When MnFe3 (P6_3/mmc) is calculated with PBEsol (remark: doubtful; without LO-TO splitting), the highest Γ-point phonon frequency is 317 1/cm. We ran SG4 on MgHg2STe2 (P3m1) (remark: without LO-TO splitting) and found that its highest Γ-point phonon frequency is 246 1/cm. We ran PET-OMat-S (machine-learned potential) on CsZn4Bi3 (P4/mmm) (remark: without LO-TO splitting) and found that its highest Γ-point phonon frequency is 152 1/cm. When Ag2MgSnSTe3 (Cc) is calculated with PBEsol (remark: without LO-TO splitting), the highest Γ-point phonon frequency is 329 1/cm.